{"formula": "orthorhombic LiS", "sg": "Fmmm, no. 69", "xc": "r2SCAN", "mean electron mass [m_e]": 0.58}
{"formula": "trigonal Mg2VI6", "sg": "P-31m, no. 162", "xc": "rVV10", "remark": "doubtful", "mean electron mass [m_e]": 1.45}
{"formula": "B2NP", "sg": "Pmc21", "xc": "HLE17", "remark": "doubtful", "mean electron mass [m_e]": 0.37}
{"formula": "hexagonal Na3Sr3P2Sb", "sg": "P-62m, no. 189", "xc": "r2SCAN", "mean electron mass [m_e]": 0.26}